DFT results

* HfNi2Si2 (space group I4/mmm), +1% uniaxial strain along [110], other dimensions held: TPSS computed band gap 0.00 eV
* C6H18F2N2Pd (space group C2/m, no. 12): rVV10 computed band gap 2.13 eV
* ErPtO2 (space group R-3m), on the lattice of ErNiO2: HSE06 computed band gap 0.00 eV
* Ca5Au4Pb (space group P4/mmm): HSE06 computed band gap 0.00 eV